DFT results

According to PET-MAD-S 1.6 (machine-learned potential), SnGe6Si (P3m1) (+1.5% uniaxial strain along [0001]) has a strain energy of 2.090 meV per atom and a uniaxial stress σ (positive in tension) of 1.796 GPa.